First-principles data

r2SCAN+rVV10 run on a single Os adatom on bare InP(110) (remark: a lower site may have been missed) finished: distance to the nearest P atom (at the easiest hop's saddle) = 2.16 Å, height above the clean surface's outermost atom (at the easiest hop's saddle) = 1.18 Å, Bader charge (at the easiest hop's saddle) = -0.24 e, magnitude of its Hirshfeld spin moment (at the easiest hop's saddle) = 1.83 μB